First-principles data

formula	space group	functional	remark	result
As₄Ba₃Pd₂	C2/m	r2SCAN+rVV10	-	DOS at the Fermi level 0.37 per eV per atom
Au₂BaNi₃	P6/mmm	DFT (r2SCAN)	-	unscreened free-carrier plasma energy ħω_p 3.82 eV; lowest principal unscreened plasma frequency 3.18 eV; lowest bulk plasmon energy 16.11 eV; negative of the ratio of the real to the imaginary part of the permittivity at 633 nm 0.05; solar absorptance αs (opaque) 44 %; visible light transmittance of a 10 nm film 28 %
Bi₄Ca₂In	I4/mmm	r2SCAN+rVV10	metallic, and in good metals electrons carry most of the heat	K/G 2.70; longitudinal sound velocity 2.88 km s⁻¹; vt 1.43 km s⁻¹; mean sound speed 1.61 km s⁻¹; Debye temperature 152 K; glass limit of κ_lat 0.32 W/(m·K)
AlInO₆Sr₃	R3̄c	DFT (r2SCAN)	-	average Sr Bader charge 1.59 e; average In Bader charge 1.81 e; average Al Bader charge 2.56 e; average O Bader charge -1.52 e
La2Pd3PtAl2	P3m1	DFT (r2SCAN)	-	hyperbolic spectral bandwidth Δ(ħω) 0.00 eV; interband ε2 averaged over 800–2500 nm 33
FeRhTi₂	P4/mmm	DFT (r2SCAN)	-	Bader volume averaged over Ti sites 9.8 Å³; Bader volume averaged over Fe sites 16.4 Å³; Bader volume averaged over Rh sites 20.0 Å³
CoGaMnRu	F4̄3m	DFT (r2SCAN)	-	real permittivity ε′ at 633 nm 12; imaginary part of the dielectric constant at a wavelength of 633 nm 28
AmCu₃O₇RaSr	Pmm2	r2SCAN+U	-	unscreened plasma frequency 1.53 eV; vF,rms 1.61 ×10⁵ m/s; resistivity–mean free path product (ρλ) 57.3 ×10⁻¹⁶ Ω m²; ħω_p,min 0.27 eV; ωp,max 2.58 eV; resistivity–mean free path product along the best axis 23.6 ×10⁻¹⁶ Ω m²
CuO₄P	P2₁/c	DFT (r2SCAN)	-	E_form -1.6 eV per atom
Cl₈NaPb₂Pu	P2/m	r2SCAN+rVV10	-	closest Pu–Cl contact distance 2.72 angstrom; closest Na–Cl contact distance 2.77 angstrom; closest Pb–Cl contact distance 2.79 angstrom
In₄Mg	P4/mmm	DFT (r2SCAN)	-	In 5s PDOS at EF (states/eV/In atom) 0.13; In 5p PDOS at EF (states/eV/In atom) 0.30
Ca₃Er₂N₆U	C2/m	DFT (r2SCAN)	-	average Ca Bader charge 1.45 e; average Er Bader charge 1.93 e; average U Bader charge 2.45 e; average N Bader charge -1.78 e